compound, space group, system, method, remark, result
gaseous Rh(allyl)(CO)3, -, name: (allyl)tricarbonylrhodium, binary-encounter-Bethe (BEB) theory on Hartree-Fock orbitals with an ωB97M-V threshold, not checked against measurements; Hartree-Fock's electronic state may differ from DFT's, 50 eV total electron ionisation (EI) cross-section 17.7 Å²; 70 eV total electron ionisation (EI) cross-section 19.5 Å²; 100 eV total electron ionisation (EI) cross-section 19.7 Å²; 200 eV total electron ionisation (EI) cross-section 16.5 Å²; 500 eV total electron ionisation (EI) cross-section 10.1 Å²; 1000 eV total electron ionisation (EI) cross-section 6.25 Å²
amorphous Al2O3 with 7.2 OH/nm², -, "tricarbonyl(cycloheptatriene)molybdenum adsorbed on a full inhibitor layer of butylphosphonic acid (bound by BuPO3H2 + OH* → PC4H10O3* + H2O; 5.4 per nm²), less one molecule per cell,, 1.11 nm² cell, gas at 10 Pa", transition-state theory on ωB97M-V//r2SCAN+rVV10, not checked against measurements; one patch of a glass that a learned potential made; the reference layer relaxed to a lower form; the slab has a lower form; with estimated vibrations, "lg θ_eq for molecular adsorption at 250 °C, with no reactions considered -6.5"
β-trisilicon tetranitride, -, "antimony-on-nitrogen substitution, charge -1, spin 1/2, on the N site with 3 Si at a mean 1.74 Å, about Cs symmetry, nucleus: Si with 3 N at 1.76 to 1.83 Å and 1 Sb at 2.36 Å, with the most spin", r2SCAN on HSE06 geometries, this charge is never the stable one; the isotropic part lacks core polarization, ²⁹Si Fermi contact term -468 MHz; silicon-29 dipolar hyperfine coupling constant (A∥ − A_iso)/2 -31.2 MHz
amorphous In-Ga oxide (In:Ga = 1:2), -, "O atom (bonded to 2 In and 2 Ga; 3.77 Å from the defect) at an O vacancy holding one H (charge -1; as H on metal; the missing O was bonded to 2 In and 2 Ga; nearest metals Ga at 1.9 Å, Ga at 2.4 Å, In at 2.5 Å, In at 2.6 Å and In at 2.7 Å)", LAK on r2SCAN geometries, "such values missed their lab check; a learned potential made the glass; metals trap two of the electrons, and in HSE06 such forms are almost never as stable as charge +1", NQCC C_Q for ¹⁷O -1.79 MHz
W solute at the Σ13 (510)/[001] symmetrical tilt grain boundary of bcc Mo, -, one solute atom per 0.76 nm², r²SCAN, this method missed its lab check, "minimum segregation energy over all sites, relative to a substitutional site in bulk Mo (negative if bound) 0.03 eV"
NiAs-type PtBi, P63/mmc, r2SCAN structure, PBEsol + Boltzmann transport with a constant mean free path, the same calculation in r2SCAN missed its lab check, ordinary low-field Hall coefficient R_H for B ∥ a at 295 K (negative for electrons) -1.21 ×10⁻¹⁰ m³/C; ordinary Hall resistivity per unit field ρ_H/B at 295 K for weak B along c (negative for electron-like conduction) -1.39 ×10⁻¹⁰ m³/C; direction-averaged ordinary low-field Hall coefficient R_H at 295 K (negative for electrons) -1.27 ×10⁻¹⁰ m³/C
(001) silicon with a Si4O5N2 overlayer, -, "Si dangling bond (backed by three Si, a model of the Pb1 centre) with N in place of the Si near the interface, 1.1 Å into the Si from interface 2", HSE, one site in one model, "total spin magnetic moment (q = 0) 0.00 Bohr magnetons; nearest-neighbour distance of the N atom (N–Si), q = 0 1.761 angstrom; IAO charge on the nitrogen atom (q = 0) -1.01 e"
gas-phase reaction TaCl4(OEt) → TaCl4 + OEt, -, -, a collision-limit estimate on PBE0-D3(BJ), not checked against measurements, log₁₀ of the upper-bound high-pressure-limit rate coefficient in s⁻¹ at 200 °C -21.7; log₁₀ of the upper-bound high-pressure-limit rate coefficient in s⁻¹ at 300 °C -14.5; log₁₀ of the upper-bound high-pressure-limit rate coefficient in s⁻¹ at 400 °C -9.4